First-principles data

Na3HoCl6 (001) surface [P21/c], outermost layer NaCl, subsurface Cl, from the bulk band edges by HSE06 (remark: 4f levels left out) => ionization potential 8.13 eV
K2NiF4-type Rb2MgF4 [I4/mmm], (100) surface, ending in Rb2MgF4 over Rb2MgF4, from the bulk band edges by r2SCAN => ionization potential 7.05 eV